Calculated properties

| Crystal | Space group | Method | Strong optical absorption onset E_onset at 10 μm⁻¹ [eV] | 589 nm reflectivity [%] | Index of refraction at 589 nm | Im(ñ) at 589 nm | Index of refraction at 193 nm | Im(ñ) at 193 nm |
|---|---|---|---|---|---|---|---|---|
| YBiMo2N6 | C2/c | HSE06 hybrid DFT | 2.879 | 27.18 | 3.179 | 0.000 | 2.476 | 1.939 |
| K2NaLiAg4I8 | P222, no. 16 | PBE0 | 4.602 | 10.31 | 1.946 | 0.000 | 2.268 | 0.651 |
| K2TeCl4I2 | I4/mmm, no. 139 | TASK | 2.754 | 15.11 | 2.272 | 0.000 | 1.560 | 0.906 |
| Mo3Si4Ge2 | C2, no. 5 | HSE06 hybrid DFT | 1.520 | 55.03 | 5.974 | 2.121 | 2.930 | 3.626 |
| Sn2MgO3 | Pmn21, no. 31 | mBJ | 2.333 | 21.21 | 2.704 | 0.094 | 1.612 | 0.735 |
| Ba2RaAl3Si3H3 | R3, no. 146 | r2SCAN meta-GGA | 1.533 | 43.41 | 4.523 | 1.212 | 0.900 | 1.724 |
| B8C4SeS3 | C2, no. 5 | GGA-PBEsol | 3.987 | 25.72 | 3.058 | 0.005 | 3.938 | 2.475 |
| BaCoSe2O8 | C2/m, no. 12 | HSE06 hybrid DFT | 6.858 | 6.632 | 1.694 | 0.000 | 1.945 | 0.054 |